First-principles data

[r2SCAN] Pt8Cu2Sb (C2/m): states at Fermi level with spin-orbit coupling = 0.78 per eV per atom
[r2SCAN+rVV10] Ag2Sb3Te3Se2 (#139): interband ε2 (3 eV) = 16, interband ε2 (5 eV) = 3.0